First-principles data

hcp elemental iron (space group P63/mmc), (10-11) facet, 11.2 Å thin film; PET-OMAD-S (machine-learned potential); surface energy γ 3.17 J/m²; vs expt.: Fe (Im-3m): mean surface energy = 2 J/m² (rounded value)
trigonal molybdenum sulfoselenide (MoSeS) (space group P-3m1), S-site As (site 1 of 2), substituted fraction x = 1/12; PBE+D3(BJ); lattice constant a 3.221 angstrom; lattice constant c 24.58 angstrom; average nearest-neighbor distance at the 3-coordinate dopant site 2.528 angstrom; volume change per atom -0.218 %